First-principles data

r2SCAN predicts that the neutral Cᵢ defect in Zr₂FeSi₂ in No. 12 (30 atoms per supercell, pure elements as reference) has a formation energy of 0.87 eV.
r2SCAN predicts that the neutral Znᵢ defect in Y₂NiZn₇ in No. 115 (30 atoms per supercell, pure elements as reference) has a formation energy of 0.54 eV.
OFR2 gives the neutral Mg_Pt defect (site 3 of 5) in Mg₃Pt₁₂Ag in No. 123 (32 atoms per supercell, pure elements as reference) (remark: doubtful: it includes the strain energy of another functional's geometry) a formation energy of -0.74 eV.
PBEsol gives neutral antisite vanadium on the titanium sublattice in CrTiVSe₄ in No. 1 (35 atoms per supercell, pure elements as reference) (remark: doubtful: it relaxed to a cell whose proportions differ from the given one's by over 8%) a formation energy of 1.06 eV.